{"compound": "tetragonal HfMgN2", "space_group": "I41/amd", "method": "Boltzmann equation in the hybrid HSE06", "wave-like tunneling fraction of κ_L at 300 K from the Boltzmann transport equation with HSE06 [%]": 1.94, "κ_ph anisotropy ratio (max/min, 300 K, HSE06-BTE)": 1.15, "lattice contribution to the thermal conductivity at 300 K, minimized over direction (Boltzmann equation, HSE06 hybrid functional) [W/mK]": 14.01, "average phonon linewidth as a percentage of frequency at 300 K from a BTE calculation at the HSE06 level [%]": 1.58, "average lattice thermal conductivity at 300 K (HSE06) [W/mK]": 15.4}
{"compound": "triclinic TaNiO3", "space_group": "P-1", "method": "a learned potential, harmonic, on a structure that the potential relaxed and DFT didn't", "lowest Γ-point optical phonon frequency from a machine-learned potential (negative if imaginary) [cm-1]": 84, "ω_max(Γ) (MLIP, no LO-TO splitting) [cm-1]": 774, "lowest phonon frequency at cell-doubling wavevectors from a machine-learning potential (negative if imaginary) [cm-1]": 28, "most negative phonon frequency (MLIP, 0 if no imaginary modes) [cm-1]": 0, "highest phonon wavenumber calculated with a machine-learning force field [cm-1]": 793, "average vibrational frequency calculated with a machine-learned force field [cm-1]": 343}
{"compound": "ZrCuSiAs-type ZnLaAsO", "method": "AMSET without the carriers' screening of phonons (r2SCAN's bands fitted to HSE06's, with spin-orbit coupling)", "polar optical phonon (POP) fraction of intrinsic hole scattering at 900 K [%]": 95, "ratio of the maximum p-type power factor along the best axis to the worst-axis power factor at the same carrier concentration (AMSET, 900 K)": 48.1, "AMSET best-axis power factor S²σ at optimal hole doping at 900 K [μW/(cm K²)]": 22.5, "hole conductivity σ_p from AMSET (10¹⁹ holes/cm³, 900 K) [S/cm]": 12, "AMSET-calculated mobility at 900 K for a hole concentration of 10¹⁹ cm⁻³ [cm²/(V s)]": 8}
{"compound": "La2O2(SO4)", "space_group": "C2/c", "method": "r²SCAN", "enthalpy of formation [eV atom⁻¹]": -2.96}
{"compound": "tetragonal W2NdNaO8", "space_group": "I-4", "method": "r²SCAN", "lattice thermal conductivity along the most conductive direction at 300 K (BTE, r2SCAN) [W/mK]": 2.29}
{"compound": "orthorhombic CoAgCa2N2", "space_group": "Pmmm", "method": "r²SCAN", "remark": "without scattering by spins", "lattice contribution to the thermal conductivity along a at 300 K (Boltzmann transport, r2SCAN functional) [W/mK]": 14.78, "phonon thermal conductivity along b at 300 K from r²SCAN Boltzmann transport calculations [W/mK]": 4.76, "c-axis lattice thermal conductivity at 300 K from the Boltzmann transport equation with r2SCAN [W/mK]": 1.96, "direction-averaged phonon thermal conductivity of the isotopically pure crystal at 300 K from the Boltzmann transport equation with r2SCAN [W/mK]": 7.20, "lattice thermal conductivity along the most conductive direction at 300 K (BTE, r2SCAN) [W/mK]": 14.78}
{"compound": "orthorhombic Ga3LaSr", "space_group": "Cmcm", "method": "r2SCAN+rVV10", "magnetization M [μ_B/atom]": 0.00}
{"compound": "In2SiO5", "space_group": "C2/c", "method": "PBE0, of the electrons alone, at long wavelengths", "birefringence Δn": 0.032, "real part of the refractive index": 1.829}
{"compound": "orthorhombic CoCs2SiO4", "space_group": "Cmc21", "method": "r2SCAN+U, with HSE06's ε∞", "total (electronic + ionic) dielectric constant": 7.9}
{"compound": "(01-11) trigonal Zr2Sc6O surface", "space_group": "P-3m1", "method": "r²SCAN", "surface formation energy [J/m2]": 1.46}
{"compound": "Lu3TaO7", "space_group": "C2221", "method": "Meep, on r2SCAN with the gap of HSE06", "flat-lens zone efficiency at λ = 365 nm [%]": 63.2}
{"compound": "Ca4Bi2O9", "space_group": "P-3c1", "method": "r2SCANh", "magnetization M [μ_B/atom]": 0.00}
{"compound": "MgCdGe2P4", "space_group": "I-4", "method": "HSEsol", "clamped-ion dielectric permittivity ε(∞)": 8.97, "lowest optical phonon frequency at Γ [cm-1]": 83, "wavenumber of the highest vibrational mode at the Brillouin zone center with TO–LO splitting [cm-1]": 419}
{"compound": "Ru5Rh4", "space_group": "I4/mmm", "method": "r2SCAN+rVV10", "bandwidth of hyperbolic dispersion [eV]": 0.00, "C*_ab": 1, "CIELAB lightness": 91, "CIELAB a*": -1, "b* component in CIE L*a*b* color space": 1, "plasma energy (minimum over polarisation directions) [eV]": 6.16}
{"compound": "cubic OsCa2H6", "space_group": "Fm-3m", "system": "temperature: 300", "method": "Boltzmann equation in PET-MAD, on a structure that the potential relaxed and DFT didn't", "off-diagonal share of the lattice thermal conductivity at 300 K in an MLIP-based BTE calculation [%]": 1.42, "proportion of heat-carrying phonon scattering due to 4-phonon interactions at 300 K (Peierls-Boltzmann equation, machine-learning force field) [%]": 9.8, "MFP below which phonons contribute 50% of κ_lat at 300 K (ML potential, BTE) [nm]": 27.6, "a-axis lattice thermal conductivity at 300 K (BTE, machine-learned potential) [W/mK]": 13.94, "κ_ph,b (300 K, MLIP + BTE) [W/mK]": 13.94, "phonon thermal conductivity along the c axis at 300 K from the BTE with an ML potential [W/mK]": 13.94}
{"compound": "tetragonal Be2PtTa2", "space_group": "P4/mbm", "method": "r²SCAN", "magnetization M [μ_B/atom]": 0.00}
{"compound": "orthorhombic GaFe2", "space_group": "Pnma", "method": "r²SCAN", "atomic volume [Å³/atom]": 12.4}
{"compound": "monoclinic Sn3SrTe4", "space_group": "Pm", "method": "r2SCAN+rVV10", "mass density [g/cm^3]": 6.02, "E_compound − E_competing phases [meV/atom]": 40, "cohesive energy (E_coh) [eV atom⁻¹]": 3.48}
{"compound": "(11-20) rhombohedral PtBa4O6 surface", "space_group": "R-3c", "method": "r²SCAN", "surface formation energy [J/m2]": 0.70}
{"compound": "Mn2CoB2", "space_group": "P4/mbm", "method": "r2SCAN, with independent particles", "film extinction coefficient at 365 nm": 2.76, "refractive index n of the film at 365 nm": 2.47}
{"compound": "X2-Lu2SiO5", "space_group": "C2/c", "system": "(110) surface", "method": "r²SCAN", "surface formation energy [J/m2]": 1.39}
{"compound": "tetragonal ordered Cd0.8Zn0.2Te", "space_group": "I-4", "system": "temperature: 300, grain: 20", "method": "Boltzmann equation in PET-MAD, on a structure that the potential relaxed and DFT didn't", "off-diagonal share of the lattice thermal conductivity at 300 K in an MLIP-based BTE calculation [%]": 2.71, "proportion of heat-carrying phonon scattering due to 4-phonon interactions at 300 K (Peierls-Boltzmann equation, machine-learning force field) [%]": 22.3, "MFP below which phonons contribute 50% of κ_lat at 300 K (ML potential, BTE) [nm]": 200.3, "a-axis lattice thermal conductivity at 300 K (BTE, machine-learned potential) [W/mK]": 4.64, "κ_ph,b (300 K, MLIP + BTE) [W/mK]": 4.64, "phonon thermal conductivity along the c axis at 300 K from the BTE with an ML potential [W/mK]": 4.27}
{"compound": "SrNi4O8", "space_group": "R-3m", "system": "start: r²SCAN+U", "method": "spin-polarised G0W0 from r2SCAN+U", "E(lowest empty d) − E_CBM (G0W0, r2SCAN+U starting point) [eV]": 0.00}
{"compound": "aragonite (CaCO3)", "system": "(211) face", "expt.": "CaCO3 (R-3c): surface energy = 0.23 J/m² (single crystal, solid-vapour)", "method": "r²SCAN", "surface formation energy [J/m2]": 0.60}